DFT results

r2SCAN + Boltzmann transport with a constant mean free path predicts that B1 C3 Lu3 [Cmcm, #63] (r2SCAN structure, axes a < b < c) (remark: not checked against measurements) has a transverse orbital magnetoresistance Δρ/ρ (averaged over three axes, with field times mean free path at 100 T nm) of 1.1 %, a transverse orbital magnetoresistance Δρ/ρ (averaged over three axes, with field times mean free path at 1000 T nm) of 39 %, a longitudinal orbital magnetoresistance Δρ/ρ (averaged over three axes, with field times mean free path at 100 T nm) of 0.17 % and a longitudinal orbital magnetoresistance Δρ/ρ (averaged over three axes, with field times mean free path at 1000 T nm) of 2.3 %.
HSE06 + Boltzmann transport with a constant mean free path gives Na5 Sn2 [R-3m, #166] (r2SCAN structure) (remark: not checked against measurements) a transverse orbital magnetoresistance Δρ/ρ (averaged over three axes, with field times mean free path at 100 T nm) of 0.48 %, a transverse orbital magnetoresistance Δρ/ρ (averaged over three axes, with field times mean free path at 1000 T nm) of 23 %, a longitudinal orbital magnetoresistance Δρ/ρ (averaged over three axes, with field times mean free path at 100 T nm) of 0.28 % and a longitudinal orbital magnetoresistance Δρ/ρ (averaged over three axes, with field times mean free path at 1000 T nm) of 15 %.
LAK + Boltzmann transport with a constant mean free path gives Ga2 Mg1 Sc2 [P4/mbm, #127] (r2SCAN structure) (remark: not checked against measurements) a transverse orbital magnetoresistance Δρ/ρ (averaged over three axes, with field times mean free path at 100 T nm) of 2.4 %, a transverse orbital magnetoresistance Δρ/ρ (averaged over three axes, with field times mean free path at 1000 T nm) of 46 %, a longitudinal orbital magnetoresistance Δρ/ρ (averaged over three axes, with field times mean free path at 100 T nm) of 1.4 % and a longitudinal orbital magnetoresistance Δρ/ρ (averaged over three axes, with field times mean free path at 1000 T nm) of 24 %.
HSE06 + Boltzmann transport with a constant mean free path gives Ta3B4 [Immm] (r2SCAN structure, axes a < b < c) (remark: not checked against measurements) a transverse orbital magnetoresistance Δρ/ρ (averaged over three axes, with field times mean free path at 100 T nm) of 1.7 %, a transverse orbital magnetoresistance Δρ/ρ (averaged over three axes, with field times mean free path at 1000 T nm) of 39 %, a longitudinal orbital magnetoresistance Δρ/ρ (averaged over three axes, with field times mean free path at 100 T nm) of 0.88 % and a longitudinal orbital magnetoresistance Δρ/ρ (averaged over three axes, with field times mean free path at 1000 T nm) of 16 %.
r2SCAN + Boltzmann transport with a constant mean free path predicts that Cd1 P1 Pd5 [P4/mmm, #123] (r2SCAN structure) (remark: not checked against measurements) has a transverse orbital magnetoresistance Δρ/ρ (averaged over three axes, with field times mean free path at 100 T nm) of 1.4 %, a transverse orbital magnetoresistance Δρ/ρ (averaged over three axes, with field times mean free path at 1000 T nm) of 40 %, a longitudinal orbital magnetoresistance Δρ/ρ (averaged over three axes, with field times mean free path at 100 T nm) of 0.56 % and a longitudinal orbital magnetoresistance Δρ/ρ (averaged over three axes, with field times mean free path at 1000 T nm) of 13 %.
PBEsol + Boltzmann transport with a constant mean free path gives Ag4 Lu1 [I4/m, #87] (r2SCAN structure) (remark: not checked against measurements) a transverse orbital magnetoresistance Δρ/ρ (averaged over three axes, with field times mean free path at 100 T nm) of 1.2 %, a transverse orbital magnetoresistance Δρ/ρ (averaged over three axes, with field times mean free path at 1000 T nm) of 33 %, a longitudinal orbital magnetoresistance Δρ/ρ (averaged over three axes, with field times mean free path at 100 T nm) of 0.80 % and a longitudinal orbital magnetoresistance Δρ/ρ (averaged over three axes, with field times mean free path at 1000 T nm) of 19 %.
LAK + Boltzmann transport with a constant mean free path gives NiAs-type nickel bismuthide (r2SCAN structure) (remark: not checked against measurements) a transverse orbital magnetoresistance Δρ/ρ (averaged over three axes, with field times mean free path at 100 T nm) of 0.96 %, a transverse orbital magnetoresistance Δρ/ρ (averaged over three axes, with field times mean free path at 1000 T nm) of 29 %, a longitudinal orbital magnetoresistance Δρ/ρ (averaged over three axes, with field times mean free path at 100 T nm) of 0.48 % and a longitudinal orbital magnetoresistance Δρ/ρ (averaged over three axes, with field times mean free path at 1000 T nm) of 13 %.
r2SCAN + Boltzmann transport with a constant mean free path predicts that parkerite-type Ni3Bi2Se2 (r2SCAN structure, axes c < b < a) (remark: not checked against measurements) has a transverse orbital magnetoresistance Δρ/ρ (averaged over three axes, with field times mean free path at 100 T nm) of 1.4 %, a transverse orbital magnetoresistance Δρ/ρ (averaged over three axes, with field times mean free path at 1000 T nm) of 42 %, a longitudinal orbital magnetoresistance Δρ/ρ (averaged over three axes, with field times mean free path at 100 T nm) of 0.78 % and a longitudinal orbital magnetoresistance Δρ/ρ (averaged over three axes, with field times mean free path at 1000 T nm) of 19 %.